ordered Ta0.5Nb0.5P in #123 by PET-OMAD-S (machine-learned potential) -> incompressibility 189 GPa
Sr2ZrNbO6 in #123 by SevenNet-l3i5 (machine-learned potential) (remark: without LO-TO splitting) -> highest Γ-point phonon frequency 736 cm-1